First-principles data

- the gas-phase abstraction Ru(EtCp)2 + H → Ru(cyclo[C(CHCH3)CHCHCHCH])(EtCp) + H2: ωB97M-V//ωB97X-D3(BJ) Eckart tunneling correction factor for the highest transition state at 100 °C 3.4, Eckart tunneling correction factor for the highest transition state at 200 °C 2.1, Eckart tunneling correction factor for the highest transition state at 300 °C 1.7, Eckart tunneling correction factor for the highest transition state at 400 °C 1.5
- HCO* → CH* + O* on Rh(211): harmonic transition-state theory on r²SCAN+rVV10//rev-vdW-DF2 (remark: the same calculation in rev-vdW-DF2 missed its lab check on barriers; the slab's lower magnetic state isn't used) log10 of the forward rate coefficient in s⁻¹ at 200 °C 4.9, log10 of the forward rate coefficient in s⁻¹ at 300 °C 6.3, log10 of the forward rate coefficient in s⁻¹ at 400 °C 7.3, log10(k_rev/s⁻¹) at 300 °C, per site at unit coverages 2.8
- gas-phase electron-impact dissociative ionization ReBr₄ + e⁻ → Br⁺ + ReBr₃ + 2e⁻: PBE0-D3(BJ)//ωB97X-D3(BJ) (remark: not checked against measurements) reaction threshold energy from thermochemistry at 0 K 14.51 eV
- originally adsorbate-free (111) facet of bixbyite In₂O₃ after an uptake of 6.8 HBr per nm², reaction HBr(g) → HBr(surface, split or whole), in-plane supercell area: 1.78 nm2: rev-vdW-DF2//r²SCAN+rVV10 (remark: not checked against measurements; a rebuilt layer, which a real surface needn't reach) average reaction energy from zero to this coverage -1.63 eV, incremental reaction energy, averaged from 5.1 per nm² up to this coverage -1.29 eV
- aqueous cleavage of the P-O bond of [PH(O)(OH)-OPH(O)2]⁻ by water, in neat water with 3 additional explicit waters, direct route without adduct formation: DLPNO-CCSD(T)/CBS//B3LYP-D4 plus ωB97M-V/SMD solvation (remark: this method missed its lab check) G(reactant complex) − G(separated reactants) at 25 °C 3.5 kJ mol⁻¹, Gibbs energy of the transition state relative to the separated reactants (P-O forms, P-O breaks and H transfer, 25 °C) 100.1 kJ/mol, relative Gibbs energy of the post-reaction complex (25 °C, separated reactants as zero) -17.2 kJ mol⁻¹
- a-SiO₂ with a surface OH coverage of 4.1 per nm², reaction O-[C6H12BO2]* + MoO2Cl2 → O-MoOCl2(O[C6H12BO2])* at a full inhibitor layer of pinacolborane (bound by HBpin + H* → BC6H12O2* + H2; 2.8 per nm²), less one molecule per cell,, 1.45 nm² periodic slab model: r²SCAN+rVV10 (remark: not checked against measurements; one patch of a glass that a learned potential made; the slab has a lower form) ΔETS (vs. separated reactants) 0.88 eV, barrier height measured from the adsorbed state 1.51 eV, final-state energy with products adsorbed, relative to reactants at infinite separation -0.17 eV
- near-interface Sn_Ga plus H in an a-HfO₂/a-InGaZnO₄ stack, 6.2 angstroms inside the InGaZnO₄ (amorphous) from interface 1: hybrid DFT (HSE06) (remark: one site in one model; not checked against measurements) EB, positive when bound, relative to interstitial H 5.8 Å deep in amorphous InGaZnO₄, EF = E_VBM of amorphous InGaZnO₄ -0.52 eV, EB, positive when bound, relative to interstitial H 5.8 Å deep in amorphous InGaZnO₄, EF at the centre of the amorphous InGaZnO₄ gap -0.52 eV, binding energy relative to interstitial H 5.8 Å into amorphous InGaZnO₄, bound positive, Fermi level at the amorphous InGaZnO₄ conduction band edge -0.52 eV
- gaseous IrCp(PF3), name: (cyclopentadienyl)(trifluorophosphine)iridium: ωB97M-V//ωB97X-D3(BJ) (remark: a ground state's spin is unsure) ground state multiplicity M 3
- hydroxylated α-Al2O3(0001), with 15.3 bridging OH per nm², band of the O-H stretch of weakly hydrogen-bonded OH bonded to two Al (mixed with the O-H stretch of hydrogen-bonded OH bonded to two Al; one mode per cell) at the reacting site before the step O-H* + O-MoF5* → (O)2MoF4* + HF (earlier: MoF6 binds at O-H and loses F as HF), 1.4 nm² cell: DFT-PBEsol mean bond distance of the stretching bonds 0.973 angstrom
- rhombohedral yttrium oxide fluoride, Moᵢ center: DD-RSH-CAM (remark: a lower state may be missing; less sure for a partly filled d or f shell; the host's gap may be too wide; this method missed its lab check) (3+/4+) thermodynamic transition level above the valence band edge 3.20 eV, (3+/4+) thermodynamic transition level below the conduction band edge 5.33 eV, (2+/3+) thermodynamic transition level above the valence band edge 3.46 eV, (2+/3+) thermodynamic transition level below the conduction band edge 5.07 eV, (+/2+) thermodynamic transition level above the valence band edge 5.39 eV, (+/2+) thermodynamic transition level below the conduction band edge 3.14 eV
- aqueous cleavage of the Si-H bond of Si(SiH3)3-H (a cluster model of silicon) by water (helped by F⁻), 1 M etchant, 3 more waters treated explicitly, associative channel: PBE0-D3(BJ)/SMD//B3LYP-D4 (remark: this method missed its lab check; the change with temperature is unreliable) log10(k_Eyring/s⁻¹) per bond at 80 °C with 1 mol/L etchant -8.3
- the reactant complex of the gas-phase protolysis ScCl3 + CH3CH(CH3)OH → Sc(CH3CH(CH3)O)Cl2 + HCl, singlet: PW6B95-D3(BJ)//ωB97X-D3(BJ) (remark: not checked against measurements) relative enthalpy ΔH at 298 K (isolated reactants taken as zero) -148.0 kJ mol⁻¹
- isolated neutral Mg–Zn diatomic system, lowest-lying state found, measured from the free-atom dissociation limit: scalar-relativistic ωB97M-V (remark: not checked against measurements) pair potential V(r) at r = 3 Å 0.069 eV
- gas-phase reaction Ti(nPr)(OMe)3 → Ti(OMe)3 + nPr: ωB97M-V//PBE0-D3(BJ) bond dissociation enthalpy (BDE) at 298 K 214.5 kJ mol⁻¹, reaction Gibbs free energy at 298 K and 1 bar 149 kJ mol⁻¹, reaction Gibbs free energy at 500 K and 1 bar 102 kJ mol⁻¹, reaction Gibbs free energy at 700 K and 1 bar 56 kJ mol⁻¹
- the gas-phase dissociation TiF(NH3) → TiF + NH3: CCSD(T)//ωB97X-D3(BJ) (remark: not checked against measurements; a ground state's spin is unsure) BDE(0 K) 0.94 eV
- tetragonal polymorph of Hf₀.₅Zr₀.₅O₂ (P42/nmc) with 6.25% of its cation sites taken by Ga and 6.25% by Ta, cell and ions relaxed to zero stress, single Hf₁₄Zr₁₄Ga₂Ta₂O₆₄ SQS cell: r²SCAN+rVV10 (remark: this method missed its lab check; the tetragonal cell is distorted, and is tetragonal only on average; the cell is held, and may deform if free; functionals disagree widely) average clamped static dielectric constant 43.4, lowest principal static κ at fixed strain 17.4, intermediate principal value of the clamped static dielectric tensor 53.1, ε_max^S (static, largest principal value) 59.6
- the reaction Ru(cymene)(chd)* + O* → Ru(cymene)* + cyclo[CH(O)CH2CH2CHCHCH]* on Ru(0001), chd: 1,3-cyclohexadiene, cymene: p-cymene: harmonic transition-state theory on optB88-vdW//rev-vdW-DF2 (remark: the same calculation in rev-vdW-DF2 missed its lab check on barriers; the path may rise further; the barrier may be too low, as DFT didn't follow the whole path; only an estimate, as no saddle converged) 200 °C forward rate constant per site at unit coverages, log10(k/s⁻¹) -13.1, 300 °C forward rate constant per site at unit coverages, log10(k/s⁻¹) -8.2, 400 °C forward rate constant per site at unit coverages, log10(k/s⁻¹) -4.8, log10(k_rev/s⁻¹) at 300 °C, per site at unit coverages -22.5
- gas-phase abstraction Ir(acac)(CO)2 + NH2 → Ir(CH3C(O)CHC(CH2)O)(CO)2 + NH3, acac: acetylacetonate: transition-state theory with Eckart tunneling on ωB97M-V//ωB97X-D3(BJ) (remark: not checked against measurements) base-10 logarithm of the high-pressure-limit probability of reaction per collision at 100 °C -7.2, base-10 logarithm of the high-pressure-limit probability of reaction per collision at 200 °C -6.7, base-10 logarithm of the high-pressure-limit probability of reaction per collision at 300 °C -6.3, base-10 logarithm of the high-pressure-limit probability of reaction per collision at 400 °C -5.9
- dissociative electron attachment to gas-phase GeCl₂(OH)₂ producing GeCl₂(OH)⁻ and OH: B2GP-PLYP-D3(BJ)//ωB97X-D3(BJ) (remark: not checked against measurements) reaction threshold energy from thermochemistry at 0 K 0.76 eV
- bare Ru(0001) vs. a-SiO₂ (4.1 OH/nm²), initial uptake of tricarbonyl(1,3-cyclohexadiene)ruthenium with no inhibitor, under 10 Pa of precursor: transition-state theory on rev-vdW-DF2//r²SCAN+rVV10 (no better than guessing on published processes) (remark: this method missed its lab check on sticking probabilities; first steps on ideal surfaces, not a film's selectivity; one patch of a glass that a learned potential made; the limits are for a further step that takes 1 s or no time; the slab has a lower form; this approach missed its lab check on selectivity; uptake on Ru(0001) may be too high; uptake on SiO2 may be too low) minimum log10 ratio of the uptake rate on Ru(0001) to that on SiO₂ at 150 °C 5.1, minimum log10 ratio of the uptake rate on Ru(0001) to that on SiO₂ at 250 °C 5.2, minimum log10 ratio of the uptake rate on Ru(0001) to that on SiO₂ at 350 °C 5.3, upper bound of log_10(r_Ru(0001)/r_SiO₂), r = uptake rate, at 150 °C 14.5, upper bound of log_10(r_Ru(0001)/r_SiO₂), r = uptake rate, at 250 °C 14.6, upper bound of log_10(r_Ru(0001)/r_SiO₂), r = uptake rate, at 350 °C 12.9
- aqueous cleavage of the Zn-O bond of Zn(OH)(H2O)2-OGa(OH)2(H2O) (a cluster model of an oxide of In, Ga, Zn or Sn, such as IGZO or ITO) by HF with H3O⁺, 3 extra explicit H2O, [preassociated etchant] = 1 M, via initial coordination of the entering group to the metal: PBE0-D3(BJ)/SMD//B3LYP-D4 (remark: this method missed its lab check; the change with temperature is unreliable; the metal has fewer neighbors than in many solids, so may react far more easily than its film; the metal may hold too few waters; ωB97M-V's barriers on metals are below measured ones; forms with a further bridge, which can be much lower, were left out) log10 k (Eyring, per bond, k in s⁻¹, 80 °C, 1 M preassociated etchant) 9.2
- zinc-blende GaSb (F-43m), In on Ga's site, neutral: HSE06 (partly with r²SCAN force constants) + T-matrix and Boltzmann transport (remark: the same calculation in r2SCAN missed its lab check) lattice thermal conductivity at 300 K for a defect concentration of 1 × 10¹⁷ cm⁻³ 40.8 W m⁻¹ K⁻¹, lattice thermal conductivity at 300 K for a defect concentration of 1 × 10¹⁸ cm⁻³ 40.6 W m⁻¹ K⁻¹, κph (T = 300 K, n_def = 1 × 10¹⁹ cm⁻³) 38.6 W m⁻¹ K⁻¹, κL at 300 K with 1 × 10²⁰ defects/cm³ 29.7 W m⁻¹ K⁻¹, kL (300 K, defect conc. 1e21 cm⁻³) 15.9 W m⁻¹ K⁻¹
- clean Mo(110) surface, reaction Hacac → acac* + H* (by O-H scission; Hacac = acetylacetone (enol)), 1.12 nm² periodic slab model: r²SCAN+rVV10 (remark: this method missed its lab check on barriers) barrier height measured from the adsorbed state 0.72 eV, ΔETS (vs. separated reactants) -2.21 eV
- β-gallium sesquioxide (C2/m), Mg_Ga center, charge 0, spin 1/2, on the Ga site with 6 O at a mean 2.00 Å, about C1 symmetry, nucleus: Ga with 4 O at 1.81 to 1.86 Å, 3.29 Å from the atom with the most spin: PBEsol on HSE06 geometries ⁶⁹Ga quadrupolar coupling constant CQ 17.4 MHz, integrated spin magnetization in the atom's Voronoi volume -0.002 electrons